Simulation summary

crystal & case & functional & remark & result \\
\hline
pristine Ru(0001) & Al atom (in AlCl2; bonded to 2 Cl, and to 3 Ru of the surface) of reacted AlCl3 (split into AlCl2 (on Ru) and Cl (on Ru)), adsorbed at an areal density of 0.99/nm² & r2SCAN+rVV10 & other products may be lower & distance from Al to its nearest bonded Cl neighbour 2.10 Å; largest bond length d(Al–Cl) 2.26 Å; shortest adsorbate–surface Al–Ru distance 2.51 Å; longest adsorbate–surface Al–Ru bond 2.90 Å; vertical position with respect to the top non-H surface atom prior to adsorption 2.1 Å \\
amorphous InGaZnO4 of low density (4.75 g/cm³) & In atom (with a share of the trapped electrons; neighbours O at 2.17, 2.20 and 2.20 Å; nearest metal Zn at 2.54 Å; 2.87 Å from the defect) at an O vacancy (charge 0; the missing O was bonded to 2 In, 1 Ga and 1 Zn; nearest metals Ga at 2.0 Å, Zn at 2.5 Å, In at 2.6 Å, In at 2.9 Å and Zn at 3.3 Å) & HSE06 on r2SCAN geometries & such values missed their lab check, which had only other elements; a learned potential made the glass & C_Q(¹¹⁵In) -317 MHz; EFG asymmetry parameter η 0.74 \\
am-SiO$_{2}$ with a surface concentration of 4.1 Si-CH$_{3}$ moieties per nm² & C atom (in C5H2F6O2; bonded to 2 C and O) of reacted hexafluoroacetylacetone (enol) (turned into C6H5F6O2 (with CH3 from the slab, on Si)), adsorbed at an areal density of 0.69/nm² & r2SCAN on r2SCAN+rVV10 geometries & one small patch, and a learned potential made the glass; other products may be lower & net Bader charge of the carbon atom in the ground state 0.53 e; Bader charge on C in the core-hole state, including the charge of the hole -0.54 e; Bader electron gain ΔN of the adsorbate in response to core ionization (overestimates the transferred charge) 0.19 \\